Relaxed structures from a DFT study of the gas-phase protolysis TiBr2I2 + HI → TiBrI3 + HBr

They can include metastable forms and fragments. Learned potentials proposed many of the starting structures.

A free molecule (2 Br, 2 I and 1 Ti atoms, singlet), relaxed in ωB97X-D3(BJ):
5
pbc="F F F"
Ti -0.05 0.021 0.017
Br -0.628 2.245 0.06
Br -1.776 -1.268 0.816
I 0.483 -0.658 -2.32
I 1.971 -0.34 1.428

A free molecule (1 Br, 3 I and 1 Ti atoms, singlet), relaxed in ωB97X-D3(BJ):
5
pbc="F F F"
Ti -0.016 0.046 -0.003
Br -0.783 2.21 -0.101
I -1.927 -1.518 0.323
I 1.157 -0.539 -2.12
I 1.57 -0.2 1.901
